{"formula": "CuScAs2O7", "sg": "C2", "case": "(001) surface", "xc": "r2SCAN", "remark": "may be polar", "surface energy σ [J m-2]": 0.52}
{"formula": "Lu2ZnSe4(111) surface", "sg": "Fd-3m, cubic", "xc": "r2SCAN", "surface energy σ [J m-2]": 0.67}